Q: What does r2SCAN give for a two-dimensional (2D) nanosheet of HISeZr (remark: doubtful: it includes the strain energy of another functional's geometry)?
A: The ΔEf is -1.16 eV atom⁻¹.

Q: What does SevenNet-l3i5 (machine-learned potential) give for PdPtTe2 (P-6m2) (4 + 4 superlattice)?
A: The ΔEf is -0.31 eV atom⁻¹.

Task: estimate the MACE-MPA-0 (machine-learned potential) result for hexagonal La2O3 (P-3m1).
Answer: ΔEf -3.60 eV atom⁻¹
In the lab, La2O3 (P-3m1) shows a formation enthalpy of -1793.7 kJ/mol, or -3.7181 eV/atom (A-type, 298 K).

Q: What does LDA give for a two-dimensional (2D) nanosheet of CSeTa2Te?
A: The ΔEf is -0.69 eV atom⁻¹.

Q: What does MACE-MPA-0 (machine-learned potential) give for Co2ScTi4Y (Pm, No. 6) (superlattice, 1/1 stacking)?
A: The ΔEf is -0.14 eV atom⁻¹.

Task: estimate the r2SCAN result for MoWPt2Pd2 (Pmm2) (2 + 2 superlattice).
Answer: ΔEf -0.24 eV atom⁻¹

Task: estimate the r2SCAN result for NbMoCN (P-3m1) (2 + 2 superlattice).
Answer: ΔEf -0.53 eV atom⁻¹

Q: What does HSE06 give for ordered ZrTe0.5Se0.5 (Pmc2_1, No. 26) (superlattice, 1/1 stacking) (remark: doubtful: it includes the strain energy of another functional's geometry)?
A: The ΔEf is -1.20 eV atom⁻¹.

Task: estimate the HSE06 result for Ag2AsBaSb (I4mm, No. 107) (superlattice, 1/1 stacking) (remark: doubtful: it includes the strain energy of another functional's geometry).
Answer: ΔEf -0.57 eV atom⁻¹

Q: What does LDA give for Al2CuLiSe4 (I-4, No. 82) (remark: doubtful: it includes the strain energy of another functional's geometry)?
A: The ΔEf is -0.84 eV atom⁻¹.

Task: estimate the LDA result for CoFeMgNb (P4/mmm, No. 123) (superlattice, 2/2 stacking).
Answer: ΔEf -0.08 eV atom⁻¹

Task: estimate the MACE-MPA-0 (machine-learned potential) result for AsGa3Sb2 (F222, No. 22).
Answer: ΔEf 0.02 eV atom⁻¹

Task: estimate the r2SCAN+SOC result for Ir3Ru3V2 (R-3m, No. 166) (superlattice, 1/1 stacking) (remark: doubtful: it includes the strain energy of another functional's geometry).
Answer: ΔEf -0.35 eV atom⁻¹

Q: What does PBEsol give for Co2C (Pnnm)?
A: The ΔEf is 0.02 eV atom⁻¹.
Measurements on it find a formation enthalpy of 4 kcal/mol (orthorhombic, 298 K).

Task: estimate the RPA@r2SCAN result for LiNbPbRu (F-43m, No. 216).
Answer: ΔEf -0.17 eV atom⁻¹

Q: What does r2SCAN+rVV10 give for BaCuO3Sr (Pmmm, No. 47) (superlattice, 1/1 stacking) (remark: doubtful: it includes the strain energy of another functional's geometry)?
A: The ΔEf is -2.27 eV atom⁻¹.